Simulation summary

A 2D slab of TlCaBr3 in No. 11 (layer count 2) was studied in HSE06, where its CBM depth below vacuum equals 2.24 eV.